According to r²SCAN+SOC, the (110) surface plane of tetragonal YSc4 in I4/mmm (7.0 Å thick) has a surface energy per unit area of 1.2 J m-2.